Simulation summary

According to GGA-PBE, RbTlBi2O4 (space group C2) (-1% uniaxial strain along [100]) (remark: doubtful: the k-points may have missed a band edge, or a crossing of bands) has a mean electron mass of 0.68 electron masses.
At the SCAN level, cubic cesium germanium tribromide shows a mean electron mass of 0.12 electron masses.
According to GGA-PBEsol, monoclinic ordered Ga0.75Al0.25P0.25As0.75 (space group #8) has a mean electron mass of 0.08 electron masses.
According to GGA-PBEsol, Tl3AsS3 (space group R3m) (+2% biaxial strain in the (11-20) plane, other dimensions held) has a mean electron mass of 0.35 electron masses.